Computed values

r2SCAN ΔSCF on r2SCAN+rVV10 geometries gives a P atom (bonded to 3 Cl, and to Ru of the surface) of intact adsorbed PCl3 on H/Ru(0001) (1 ML, fcc hollow) (coverage = 0.99/nm2) (remark: not checked against measurements) an E<sub>B</sub>(P 2p3/2) + Φ(adsorbate-free surface) − E<sub>B</sub>(P 2p3/2 of P bonded to 3 Cl in gas-phase PCl<sub>3</sub>) of -2.42 eV, a phosphorus 2p3/2 chemical shift (initial-state part, relative to phosphorus bonded to 3 Cl in PCl<sub>3</sub> vapour, after adding the work function of the surface without adsorbates) of 0.91 eV and a final-state (FS) term of the P 2p3/2 CLS (ref. P bound to 3 Cl in PCl<sub>3</sub> gas, adsorbate-free surface WF added) of -3.33 eV.

HSE06 ΔSCF on r2SCAN+rVV10 geometries gives a P atom (bonded to 3 H, and to Hf of the surface) of intact adsorbed PH3 on fluorinated monoclinic HfO2(001), with 7.6 bridging F per nm² (coverage 0.95 per nm²) (remark: not checked against measurements; one of several forms of this termination; the surface is metastable, as it has a lower form) a P 2p3/2 chemical shift referenced to the phosphorus atom bonded to 3 H in the free PH<sub>3</sub> molecule of 0.19 eV.

PBEsol ΔSCF on r2SCAN+rVV10 geometries predicts that a P atom (bonded to 4 W of the surface) of reacted PCl3 (split into P (on W) and 3 × Cl (on W)) on bare W(110) (coverage 0.88 per nm²) (remark: not checked against measurements; other products may be lower) has an E<sub>B</sub>(P 2p3/2) + Φ(adsorbate-free surface) − E<sub>B</sub>(P 2p3/2 of P bonded to 3 Cl in gas-phase PCl<sub>3</sub>) of -6.43 eV.